Zr3Ru2Rh (P4/mmm) by r²SCAN => reflectance at 450 nm 45 %, reflectance at 550 nm 45 %, reflectance at 633 nm 51 %, reflectance at 650 nm 52 %
monoclinic La2RuCu2 (#12) by r²SCAN => reflectance at 450 nm 55 %, reflectance at 550 nm 57 %, reflectance at 633 nm 57 %, reflectance at 650 nm 57 %
tetragonal BaTiIr (#129) by r²SCAN => reflectance at 450 nm 38 %, reflectance at 550 nm 39 %, reflectance at 633 nm 45 %, reflectance at 650 nm 46 %
tetragonal CaAu2GaAl (#129) by r²SCAN => reflectance at 450 nm 65 %, reflectance at 550 nm 61 %, reflectance at 633 nm 64 %, reflectance at 650 nm 64 %